Simulation summary

## Ba₂Sr₆Ni in Fm3̄m
r2SCAN results
saturation magnetic polarisation Js: 0.011 T
P(EF): -5 %